Compound & Case & Method & Result \\
\hline
the second transition state in the aqueous cleavage of the Sn-O bond of Sn(OH)2F-OSn(OH)3 (a cluster model of SnO2) by HF & 3 further explicit waters, etchant at 1 mol/L, a path on which the metal first binds the new group; at this point: Sn-O breaks and H transfer & ωB97M-V/SMD//B3LYP-D4 & Sn-O WBO (bond to leaving group) 0.05; q$_{IAO}$(central Sn) 2.03 e; IAO partial charge of the leaving oxygen atom -0.89 e \\
transition state in the aqueous cleavage of the Sn-O bond of Sn(CH3)(OH)2-OSn(OH)2CH3 (a cluster model of a tin-oxo resist) by water (helped by NH3) & 3 further explicit waters, etchant at 1 mol/L, hydrolysis; at this point: Sn-O breaks & ωB97M-V/SMD//B3LYP-D4 & Sn-O WBO (bond to leaving group) 0.13; q$_{IAO}$(central Sn) 1.82 e; IAO partial charge of the leaving oxygen atom -0.89 e \\
the second transition state in the aqueous cleavage of the Sn-O bond of SnF3-OSi(OH)3 (a cluster model of a silicate of Sn) by HF & 3 further explicit waters, etchant at 1 mol/L, a path on which the metal first binds the new group; at this point: H transfer & ωB97M-V/SMD//B3LYP-D4 & Sn-O WBO (bond to leaving group) 0.39; q$_{IAO}$(central Sn) 2.13 e; IAO partial charge of the leaving oxygen atom -0.92 e \\
first transition state in the aqueous cleavage of the Sn-O bond of Sn(OH)3-OZn(OH)(H2O)2 (a cluster model of an oxide of In, Ga, Zn or Sn, such as IGZO or ITO) by HF2⁻ & 3 further explicit waters, etchant at 1 mol/L, a path on which the metal first binds the new group; at this point: Sn-F forms & ωB97M-V/SMD//B3LYP-D4 & Sn-O WBO (bond to leaving group) 0.51 \\